Calculated properties

TlGe2BO6 in I41/a by HSE06 -> theoretical E_g (direct) 5.59 eV
TiTaS₄ in P2/m, (001) surface by r2SCAN+rVV10 -> work function 5.5 eV
Pr₈Ni₄O₁₇ in C2 by r2SCAN -> enthalpy of formation -2.8 eV per atom
Li₁₀Au₃Zn₄GaAl₂As₁₀ in C2, (151̄) surface by r2SCAN (remark: may be polar) -> surface energy σ 0.5 J m⁻²
Ag₂HgTiS₄ in Pmn2₁ by r2SCAN+rVV10 -> D_calc 5.35 g/cm³, formation energy with respect to competing phases 48 meV per atom, E_coh 3.65 eV per atom
BaAl12O19 in P63mc by r2SCAN -> total magnetic moment per atom 0.0 μB/atom
CdP₂ (cadmium diphosphide) in I4₁22 by r2SCAN -> enthalpy of formation -0.2 eV per atom
Dy₂YPbB in P4/mmm by Meep, on r2SCAN -> wire-grid PER at 365 nm 40.1 dB, wire-grid transmittance T at λ = 365 nm 64 %
La₂MoO₆ in I4̄2m by r2SCANh -> electronic contribution to the dielectric constant 3.69, lowest zone-centre optical mode frequency 50 cm^-1, highest phonon frequency at Γ with the non-analytical term correction 987 cm^-1
wurtzite magnesium telluride by evGW0 -> theoretical E_g 4.2 eV; vs expt.: band gap 3.49 eV (β, wurtzite, direct)
Ba6SrYb2Al6O18 in Pnnm by r2SCAN -> enthalpy of formation -3.2 eV per atom
Ni₂AlSi₃ in R3m by r2SCAN -> shear modulus 85 GPa, elastic modulus 218 GPa